Calculated properties

compound & symmetry & case & functional & remark & result \\
\hline
β-Si3N4(0001) slab terminated by 6.0 NH2 and 6.0 NH per square nanometer of surface & - & C atom (in a molecule with no bond to the surface; bonded to 3 H and O; one of 3 alike) of intact adsorbed SiPh(OMe)3, 0.67 nm⁻² coverage & PBEsol ΔSCF on r2SCAN+rVV10 geometries & not checked against measurements & C 1s CLS relative to the C bound to 3 H and O in gas-phase phenyltrimethoxysilane -0.91 eV \\
nitrogen on the oxygen site near the interface of a-SiO2 on a-InGaZnO4 & - & 0.3 Å from interface 1 in a-SiO2, coordinated by 1 In, 1 Si and 1 Zn & r2SCAN & one site in one model; includes a wider rearrangement of the stack; not converged with the cell's size; an unsure charge correction; its depth differs with its charge; the same calculation in HSE06 missed its lab check & Et − Ev (+5/+1), a-InGaZnO4 0.83 eV \\
CHCHCCHCH2CHC(ads) → CCHCH2CHCCHC(ads) + H(ads) on the Pt(111) surface & - & - & harmonic transition-state theory on RPBE//rev-vdW-DF2 & - & decadic logarithm of the forward rate coefficient in s⁻¹ at 200 °C 4.2; decadic logarithm of the forward rate coefficient in s⁻¹ at 300 °C 5.8; decadic logarithm of the forward rate coefficient in s⁻¹ at 400 °C 6.9; log10 of the reverse reaction rate per site in s⁻¹ at unit coverages and 300 °C 7.1 \\
reactant complex of the gas-phase ligand exchange SiH(N(CH3)2)3 + Zn(C2H5)2 → Si(CH2CH3)(N(CH3)2)3 + ZnH(C2H5) & - & S = 0 & ωB97X-D3(BJ) & - & Si–H distance (bond broken in the reaction) 1.49 angstrom; Si–H Mayer BO (bond cleaved in the reaction) 0.99; Zn–C distance (bond broken in the reaction) 1.99 angstrom; Zn–C Mayer BO (bond cleaved in the reaction) 0.99; distance between the Si and C atoms that become bonded in the reaction 3.96 angstrom; Mayer bond order of the Si–C bond formed in the reaction 0.00 \\
Pd2Al3 & No. 164 & freestanding [10-10]-oriented nanowire, 0.74 nm in diameter,, periodic Al12Pd8 cell of 20 atoms, current parallel to the wire, at 300 K & RPBE on rescaled r2SCAN geometries & not checked against measurements; partly reconstructed from the ideal cut; a lower structure may have been missed; very sensitive to the Fermi level & ballistic-limit conductance (chemical potential shift Δμ = -0.2 eV) 1.15 G₀; ballistic-limit conductance (chemical potential shift Δμ = -0.1 eV) 1.14 G₀; ballistic-limit conductance (chemical potential shift Δμ = +0.1 eV) 3.39 G₀; ballistic-limit conductance (chemical potential shift Δμ = +0.2 eV) 1.99 G₀ \\
monoclinic (P21/c) ZrO2 with Ho on 6.25% of the cation sites and compensating vacancies on 1.56% of the O sites & - & stress-free, one quasi-random Zr30Ho2O63 cell & HSE06 & not checked against measurements & minimum pseudocubic lattice parameter 5.181 angstrom; intermediate-length cell edge in the pseudocubic setting 5.206 angstrom; longest pseudocubic lattice parameter 5.343 angstrom \\
amorphous HfO2 with 6.7 OH per nm², then modified (added HCl: 6.7 per nm²) & - & recoil ejection of H3O from the surface, H3O given 3.361 eV along the outward surface normal as one unit, without covalent bonds to the substrate, O 0.41 Å beneath the top atom, 1.19 nm² cell, T = 0 K, one MD run & r2SCAN molecular dynamics & may be off, as the trajectory didn't conserve energy well; a learned potential made the glass & ΔPE at 102.64 fs 1.96 eV; ΔPE at 126.38 fs 1.63 eV \\
isolated neutral Lu–Hg atom pair & - & lowest electronic state found, classical scattering, repulsive part of the potential, vs. center-of-mass energy & scalar-relativistic MP2 & not checked against measurements & momentum transfer cross-section σmt at a collision energy of 100 eV 5.58 Å²; momentum transfer cross-section σmt at a collision energy of 300 eV 3.66 Å² \\
F diffusion along the coincidence interface of Rh(111) with N-terminated WC-type TaN(0001) & - & coincidence-site match of 16:13 surface cells, θ = 13.9°, TaN strain 1.5%, 1.5% & PBEsol & the same calculation in r2SCAN missed its lab check; an idealized interface; some host atoms leave their sites in the lowest form; the defect probably lies lower away from the interface & barrier to interstitial diffusion of F along [-101] 0.94 eV; barrier to interstitial diffusion of F along [1-21] 0.94 eV \\
baddeleyite (ZrO2) & - & pair made of a C substitutional on O and a Nb substitutional on Zr (CO–NbZr), charge 0, spin 1/2, on the O site with 4 Zr at a mean 2.21 Å, about C1 symmetry, nucleus: Zr with 6 O at 2.04 to 2.32 Å and 1 C at 2.27 Å, 2.27 Å from the atom with the most spin & DD-PBE0 on HSE06 geometries & hardly checked against measurements for such a metal; this charge is never the stable one; the isotropic part is numerically unsure by about 3 MHz; the isotropic part lacks core polarization & isotropic hyperfine parameter a for zirconium-91 -23.5 MHz \\
InAl3As4 & No. 215 & Cl substitutional on As (ClAs), ordered alloy, elemental reference states for all atomic chemical potentials & r2SCAN with HSE06 band edges & not checked against measurements & defect formation energy at mid-gap 0.94 eV; thermodynamically stable charge state at EF = E_VBM + Eg/2 2 e \\
amorphous ternary oxide containing indium and zinc in a mole ratio of 2 to 1 & - & Zn atom (bonded to 5 O at 1.93 to 2.24 Å), sample 7, generated by quenching, no defect introduced & HSE06 on r2SCAN geometries & such values missed their lab check; a learned potential made the glass & ⁶⁷Zn quadrupolar coupling constant C_Q -22.4 MHz \\
transition state for the gas-phase protolysis reaction SiHCl3 + CH3C(O)OH → SiCl3OC(CH3)(O) + H2 & - & S = 0 pathway & ωB97X-D3(BJ) & - & d(Si–H) of the breaking bond 1.64 angstrom; Si–H Mayer BO (bond being broken) 0.56; d(H–O) of the breaking bond 1.18 angstrom; H–O Mayer BO (bond being broken) 0.49; r(Si–O) for the bond being formed 1.76 angstrom; Mayer's bond order for the nascent silicon-oxygen bond 0.88 \\
single B atom inserted into amorphous Ti35Si22N43 & - & in one cell, at the highest saddle of the easiest endless path, with nearby atoms N 1.44, Ti 2.14, Ti 2.23, Ti 2.30 Å away & r2SCAN & a learned potential made the glass & Bader charge on B 0.07 e; approximate volume change per added B atom 4.1 Å3; largest displacement magnitude among host atoms (on Si) 0.58 angstrom \\
fcc Cu Σ5(310)[001] symmetric tilt grain boundary with substitutional Ni & - & 0.20 nm² of boundary per Ni atom, tensile test along the boundary normal at T = 0 K, in-plane lattice constants held fixed, 40-site bicrystal, shortest in-plane dimension 3.6 Å, boundary separation 12 Å & PBEsol & not checked against measurements; the boundary hardly binds this guest, so it's unlikely to reach this coverage; too small to tell from the scatter between runs & gain in theoretical tensile strength over the clean boundary (negative if weakened) 0.2 % \\
reaction Rh(acac)(cod)* → Rh(cyclo[CH2CH2CHCHCH2CHCHCH])(acac)* + H* on Rh(211) precovered with 1.1 acac per nm² & - & 1.78 nm² cell, acac: acetylacetonate, cod: 1,5-cyclooctadiene & optB88-vdW//rev-vdW-DF2 & the same calculation in rev-vdW-DF2 missed its lab check on clean surfaces' barriers & intrinsic activation energy of the surface step, from the adsorbed reactant 0.60 eV; transition-state energy referenced to the vapour-phase reactant -2.97 eV \\